First-principles data

DFT (PBEsol) gives HfMoO4 (hafnium molybdenum oxide) (C2/m, No. 12) a magnetization M of 0.0 Bohr magnetons per atom.
r2SCAN meta-GGA predicts that YAl3C3 (yttrium aluminum carbide) (P63/mmc, No. 194) has a magnetization M of 0.0 Bohr magnetons per atom.
r2SCAN meta-GGA gives LiAg6F12 (lithium silver fluoride) (R-3, No. 148) (remark: the magnetic order is undecided) a magnetization M of 0.3 Bohr magnetons per atom.
r2SCAN meta-GGA predicts that beta-V2N (P-31m) has a magnetization M of 0.0 Bohr magnetons per atom.
r2SCAN meta-GGA gives Pt2RhGe (platinum rhodium germanide) (I4/mcm, No. 140) a magnetization M of 0.0 Bohr magnetons per atom.
r²SCAN+U predicts that TaV2O6 (P1) has a magnetization M of 0.0 Bohr magnetons per atom.
r2SCAN meta-GGA predicts that intermetallic Sr3Al2Sn4 (C2/m, No. 12) has a magnetization M of 0.0 Bohr magnetons per atom.
r²SCAN+rVV10 gives intermetallic CaBi2 (C2/m, No. 12) a magnetization M of 0.0 Bohr magnetons per atom.
HSEsol predicts that hexagonal Li2O2 (P63/mmc, No. 194) has a magnetization M of 0.0 Bohr magnetons per atom.
r2SCAN meta-GGA gives intermetallic NaSn (I41/acd, No. 142) a magnetization M of 0.0 Bohr magnetons per atom.
r²SCAN+rVV10 predicts that LiSr2ReO6 (lithium strontium rhenium oxide) (I4/m, No. 87) has a magnetization M of 0.0 Bohr magnetons per atom.
r2SCAN meta-GGA predicts that intermetallic MnNi7 (Fm-3m, No. 225) has a magnetization M of 1.1 Bohr magnetons per atom.
r2SCAN meta-GGA predicts that MgPdF6 (R-3) has a magnetization M of 0.0 Bohr magnetons per atom.
r2SCAN meta-GGA predicts that NdNiSi2 (Cmcm) (remark: 4f moments left out) has a magnetization M of 0.0 Bohr magnetons per atom.
r2SCAN meta-GGA predicts that Sc2NiAs (scandium nickel arsenide) (Amm2, No. 38) has a magnetization M of 0.0 Bohr magnetons per atom.
HSEsol predicts that Y2Ge2O7 (P43212) has a magnetization M of 0.0 Bohr magnetons per atom.